Computed values

According to GGA-PBE, a neutral ruthenium vacancy in ThCr2Si2-type BaRu2As2 (periodic cell with 25 atoms) has a mean outward NN displacement Δr around the defect of -0.141 Å and a displacement d_max of the most displaced host atom of 0.150 Å.

At the GGA-PBEsol level, a neutral As-on-In antisite (next to 4 As) in In2Ga2PAs3 (space group R3m) (32-atom cell) shows a mean outward NN displacement Δr around the defect of -0.011 Å and a displacement d_max of the most displaced host atom of 0.041 Å.

According to GGA-PBE, a neutral Ga-on-Al antisite in Ga3AlP4 (space group P3m1) (32-atom cell) has a mean outward NN displacement Δr around the defect of 0.005 Å and a displacement d_max of the most displaced host atom of 0.009 Å.

According to r²SCAN, a neutral beryllium-on-gold antisite defect in AuBe (space group P213) (periodic cell with 32 atoms) has a mean outward NN displacement Δr around the defect of 0.029 Å and a displacement d_max of the most displaced host atom of 0.166 Å.

At the GGA-PBEsol level, a neutral oxygen vacancy (next to 3 Ga) in InGaCdO4 (space group R3m) (periodic cell with 28 atoms) shows a mean outward NN displacement Δr around the defect of -0.035 Å and a displacement d_max of the most displaced host atom of 0.135 Å.

According to r²SCAN, a neutral Pt-on-S antisite in KPt2S3 (space group R-3m) (24-atom cell) has a mean outward NN displacement Δr around the defect of 0.028 Å and a displacement d_max of the most displaced host atom of 0.207 Å.

At the PBE+D3(BJ) level, a neutral tin-on-sulfur antisite defect (next to 2 Nb and 1 Sn) in NbSnS4 (space group P2/m) (periodic cell with 24 atoms) shows a mean outward NN displacement Δr around the defect of 0.200 Å and a displacement d_max of the most displaced host atom of 0.493 Å.

At the r²SCAN level, a neutral magnesium vacancy (site 1 of 2) in MgZn2O3 (space group Cm) (periodic cell with 36 atoms) shows a mean outward NN displacement Δr around the defect of 0.215 Å and a displacement d_max of the most displaced host atom of 0.234 Å.

According to GGA-PBE, a neutral barium vacancy (site 2 of 2) in Ba3HfTi2O9 (space group Pmm2) (periodic cell with 30 atoms) has a mean outward NN displacement Δr around the defect of 0.030 Å and a displacement d_max of the most displaced host atom of 0.109 Å.

According to GGA-PBEsol, a neutral arsenic-on-tantalum antisite defect in ordered Ta0.5Nb0.5As0.5P0.5 (space group Imm2) (periodic cell with 36 atoms) has a mean outward NN displacement Δr around the defect of 0.035 Å and a displacement d_max of the most displaced host atom of 0.101 Å.

At the GGA-PBEsol level, a neutral aluminum vacancy (next to 4 As) in ordered AlP0.2As0.8 (space group I-4) (periodic cell with 30 atoms) shows a mean outward NN displacement Δr around the defect of -0.244 Å and a displacement d_max of the most displaced host atom of 0.247 Å.

According to GGA-PBEsol, a neutral titanium vacancy in C54-TiSi2 (periodic cell with 36 atoms) has a mean outward NN displacement Δr around the defect of -0.040 Å and a displacement d_max of the most displaced host atom of 0.126 Å.

According to GGA-PBE, a neutral arsenic-on-aluminum antisite defect in AlAs (periodic cell with 54 atoms) has a mean outward NN displacement Δr around the defect of 0.131 Å and a displacement d_max of the most displaced host atom of 0.131 Å.

At the GGA-PBEsol level, a neutral niobium-on-platinum antisite defect in A15 Nb3Pt (periodic cell with 32 atoms) shows a mean outward NN displacement Δr around the defect of 0.011 Å and a displacement d_max of the most displaced host atom of 0.015 Å.

At the GGA-PBEsol level, a neutral In-on-Ga antisite (site 1 of 3) in InGa3Al2N6 (space group P3m1) (36-atom cell) shows a mean outward NN displacement Δr around the defect of 0.158 Å and a displacement d_max of the most displaced host atom of 0.162 Å.

At the r²SCAN level, a neutral Na vacancy in hexagonal Na3Bi (space group P63/mmc) (24-atom cell) shows a mean outward NN displacement Δr around the defect of -0.112 Å and a displacement d_max of the most displaced host atom of 0.671 Å.

According to GGA-PBEsol, a neutral titanium-on-strontium antisite defect in antiferrodistortive SrTiO3 (periodic cell with 40 atoms) has a mean outward NN displacement Δr around the defect of -0.086 Å and a displacement d_max of the most displaced host atom of 0.564 Å.

According to r²SCAN, a neutral copper-on-sulfur antisite defect (next to 2 Cu and 4 Ga) in CuGaS2 (space group P4/mmm) (periodic cell with 32 atoms) has a mean outward NN displacement Δr around the defect of -0.034 Å and a displacement d_max of the most displaced host atom of 0.082 Å.

According to GGA-PBE, a neutral mercury vacancy (site 3 of 3) in ordered Hg0.5Zn0.5S (space group P3m1) (periodic cell with 36 atoms) has a mean outward NN displacement Δr around the defect of -0.204 Å and a displacement d_max of the most displaced host atom of 0.265 Å.

According to GGA-PBEsol, a neutral Ti-on-Nb antisite in TiNbRu4Al2 (space group R-3m) (32-atom cell) has a mean outward NN displacement Δr around the defect of -0.009 Å and a displacement d_max of the most displaced host atom of 0.019 Å.

According to r2SCAN+D3(BJ), a neutral selenium vacancy in TaMoS2Se2 (space group P-6m2) (periodic cell with 24 atoms) has a mean outward NN displacement Δr around the defect of -0.043 Å and a displacement d_max of the most displaced host atom of 0.061 Å.

At the GGA-PBEsol level, a neutral F vacancy in perovskite KMgF3 (space group Pm-3m) (40-atom cell) shows a mean outward NN displacement Δr around the defect of 0.007 Å and a displacement d_max of the most displaced host atom of 0.037 Å.

According to GGA-PBE, a neutral scandium vacancy (site 1 of 3) in B-type Sc2O3 (space group C2/m) (periodic cell with 30 atoms) has a mean outward NN displacement Δr around the defect of 0.161 Å and a displacement d_max of the most displaced host atom of 0.297 Å.

At the GGA-PBEsol level, a neutral Ni vacancy in Ni2B (space group I4/mcm) (24-atom cell) shows a mean outward NN displacement Δr around the defect of -0.030 Å and a displacement d_max of the most displaced host atom of 0.129 Å.